Simulation summary

Al₂GaSb₃ (P3m1), +0.8% biaxial strain in the (10-10) plane by PBE+SOC -> E_strain 1.161 meV per atom, mean in-plane stress σ_∥ (positive = tensile) 0.769 GPa
Ta₂O₅ (Cmmm), +2% biaxial strain in the (100) plane, other dimensions held by PBEsol -> E_strain 18.73 meV per atom, mean in-plane stress σ_∥ (positive = tensile) 10.78 GPa